Computed values

* Fe17O18 (P-1): r²SCAN+U largest atom-resolved magnetic moment 3.91 Bohr magnetons, μ0M 0.00 T, energy advantage of parallel spin alignment over the best alternative arrangement -46 meV per magnetic atom
* LiLaSb (P-6m2): r²SCAN+rVV10 largest atom-resolved magnetic moment 0.31 Bohr magnetons, μ0M 0.13 T, unsigned degree of spin polarisation at EF 37 %, energy advantage of parallel spin alignment over the best alternative arrangement 7 meV per magnetic atom
* AlB2-type GdB2: r²SCAN largest atom-resolved magnetic moment 7.09 Bohr magnetons, μ0M 2.31 T, unsigned degree of spin polarisation at EF 37 %, energy advantage of parallel spin alignment over the best alternative arrangement 17 meV per magnetic atom
* orthorhombic GdAlO3: r²SCAN largest atom-resolved magnetic moment 6.86 Bohr magnetons, μ0M 0.00 T, energy advantage of parallel spin alignment over the best alternative arrangement -2 meV per magnetic atom; vs expt.: ordered moment = 6.1 μB (for Gd, below 0.83 of the Néel temperature, neutron diffraction)
* CaMn23F48 (P1): r²SCAN+U largest atom-resolved magnetic moment 4.25 Bohr magnetons, μ0M 0.06 T, energy advantage of parallel spin alignment over the best alternative arrangement -17 meV per magnetic atom
* LuRh3B (Pm-3m): r²SCAN (remark: the magnetic order is undecided) largest atom-resolved magnetic moment 0.15 Bohr magnetons, μ0M 0.07 T, unsigned degree of spin polarisation at EF 7 %, energy advantage of parallel spin alignment over the best alternative arrangement 2 meV per magnetic atom
* AgHf8Ti15O48 (Cm): r²SCAN (remark: the magnetic order is undecided) largest atom-resolved magnetic moment 0.36 Bohr magnetons, μ0M 0.01 T, energy advantage of parallel spin alignment over the best alternative arrangement 0.0 meV per magnetic atom
* Sr7CaMnTi7O24 (R3m): r²SCAN+U+rVV10 largest atom-resolved magnetic moment 2.56 Bohr magnetons, μ0M 0.00 T, energy advantage of parallel spin alignment over the best alternative arrangement -3 meV per magnetic atom